Calculations on a 2D slab of ε-GaSe (3L) with HSE06@PBE yield a calculated minimum direct band gap of 1.952 eV. When bulk GaSe (ε, P-6m2) is measured, the smallest direct gap is 2.03 eV (single crystal, optical absorption).
Calculations on a 2D slab of GaS (space group P-6m2, no. 187) (4L) with r2SCAN+D3(BJ) yield a cleavage energy of 0.28 J/m^2.
With DFT-PBEsol, we obtain for an ordered Hf0.5Ti0.5Si2(010) slab (space group Amm2, no. 38) (3.6-Å-thick slab) a specific surface energy of 2.24 J/m^2.
Calculations on PbGa2GeTe2 (space group C2/m, no. 12) with DFT (LDA) yield an electronic DOS in a window of about ±0.4 eV centered on the Fermi energy of 0.106 states/eV per atom.
Calculations on Cd_Hg (next to 3 Sb) in K2Hg2BiSb (space group P-6m2, no. 187) (1 of 8 replaced) with DFT-PBE (remark: doubtful: it includes the strain energy of another functional's geometry) yield an energy of substitution of -0.08 eV.
With DFT (LDA), we obtain for an ordered InP0.4Sb0.6(100) slab (space group Imm2, no. 44) (6.6-Å-thick slab) a VBM depth below vacuum of 5.02 eV.
With DFT-r2SCAN, we obtain for SrAlGe (space group P-6m2, no. 187) an electronic DOS in a window of about ±0.2 eV centered on the Fermi energy of 0.388 states/eV per atom and a mean carrier speed at the Fermi energy of 6.177 10⁵ m/s.
Calculations on Nb4Ta2C3 (space group C2/m) with DFT-r2SCAN yield an atomic volume of 14.0 A^3/atom.